When Rb₃Pb₂PaS₆ (C2/m) is calculated with hybrid DFT (HSE06), the calculated least direct gap is 2.79 eV, the calculated band gap with spin-orbit coupling is 2.57 eV and the calculated least direct gap with spin-orbit coupling is 2.65 eV.